[r2SCAN ΔSCF] monoclinic hafnium dioxide [P21/c, No. 14], Nb_Hf-Mg_Hf, charge -1, atom: Mg with 7 O at 2.05 to 2.44 Å, part of the defect (remark: such values missed their lab check, which had only other elements; the frozen core may make Mg's shifts 10 to 20% too large): core-level Mg 2p binding-energy shift (relative to Mg on Hf's site at charge -2) = 0.38 eV, initial-state part of the Mg 2p shift (relative to Mg on Hf's site at charge -2) = 0.38 eV, final-state (screening) part of the Mg 2p shift (relative to Mg on Hf's site at charge -2) = 0.00 eV
[HSE06 ΔSCF on r2SCAN geometries] C-type scandium(III) oxide, N_O-Mg_Sc, charge 0, on the Sc site with 6 O at 2.08 to 2.16 Å, atom: Mg with 5 O at 1.97 to 2.14 Å, part of the defect (remark: such values missed their lab check, which had only other elements; the frozen core may make Mg's shifts 10 to 20% too large): core-level Mg 2p binding-energy shift (relative to Mg on Sc's site at charge -1) = 0.23 eV
[r2SCAN ΔSCF] w-aluminium nitride, Ti_Al-Mg_Al, charge 0, atom: Mg with 4 N at 2.01 to 2.07 Å, part of the defect (remark: such values missed their lab check, which had only other elements; the frozen core may make Mg's shifts 10 to 20% too large): core-level Mg 2p binding-energy shift (relative to Mg on Al's site at charge -1) = 0.65 eV, initial-state part of the Mg 2p shift (relative to Mg on Al's site at charge -1) = 0.67 eV, final-state (screening) part of the Mg 2p shift (relative to Mg on Al's site at charge -1) = -0.02 eV
[HSE06 ΔSCF on r2SCAN geometries] monoclinic zirconium oxide [P21/c, No. 14], Ta_Zr-Mg_Zr, charge -1, atom: Mg with 7 O at 2.01 to 2.61 Å, part of the defect (remark: such values missed their lab check, which had only other elements; the frozen core may make Mg's shifts 10 to 20% too large): core-level Mg 2p binding-energy shift (relative to Mg on Zr's site at charge -2) = 0.16 eV